Task: estimate the DFT-HSE06 result for YMoGe (P4/nmm) (remark: doubtful).
Answer: ΔEf -0.56 eV atom⁻¹

Q: What does DFT-r2SCAN give for LiAgZnIn (F-43m)?
A: The ΔEf is -0.16 eV atom⁻¹.

Task: estimate the DFT-r2SCAN result for Zr4AlB7 (P-6m2).
Answer: ΔEf -0.84 eV atom⁻¹

Task: estimate the vdW-DF-C09 result for CaAl2TiO6 (R-3) (remark: doubtful: it includes the strain energy of another functional's geometry).
Answer: ΔEf -3.40 eV atom⁻¹

Q: What does SOGGA give for Ga2AlBN4 (P-42m)?
A: The ΔEf is -0.82 eV atom⁻¹.

Task: estimate the DFT-HSE06 result for HfAg5 (P-62m).
Answer: ΔEf 0.07 eV atom⁻¹

Q: What does rev-vdW-DF2 give for MgAuCuSn (F-43m)?
A: The ΔEf is -0.17 eV atom⁻¹.

Task: estimate the r²SCAN+rVV10 result for CuPt3 (Pmmm) (remark: doubtful: it includes the strain energy of another functional's geometry).
Answer: ΔEf -0.07 eV atom⁻¹

Task: estimate the DFT-r2SCAN result for SnPbC2Si8 (P1).
Answer: ΔEf 0.33 eV atom⁻¹

Task: estimate the DFT-HSE06 result for Ac4SeS3Te2 (Cm).
Answer: ΔEf -2.27 eV atom⁻¹

Task: estimate the DFT (LDA) result for Cu2HgSiSTeSe2 (Cm) (remark: doubtful: it includes the strain energy of another functional's geometry).
Answer: ΔEf -0.25 eV atom⁻¹

Q: What does TM give for Al2B4N3P3 (C222) (remark: doubtful: it includes the strain energy of another functional's geometry)?
A: The ΔEf is -0.38 eV atom⁻¹.

Q: What does DFT-r2SCAN give for CsTlSnF6 (P312)?
A: The ΔEf is -2.70 eV atom⁻¹.

Q: What does DFT-HSE06 give for LiSn (P2/m) (remark: doubtful: it includes the strain energy of another functional's geometry)?
A: The ΔEf is -0.32 eV atom⁻¹.
As measured, LiSn (ζ) has a formation enthalpy of -70.2 kJ/mol.

Q: What does MS-B86bl give for Zn2SnSiP4 (I-4)?
A: The ΔEf is -0.23 eV atom⁻¹.

Q: What does DFT-PBEsol give for Al4CN2O (I-42m)?
A: The ΔEf is -1.36 eV atom⁻¹.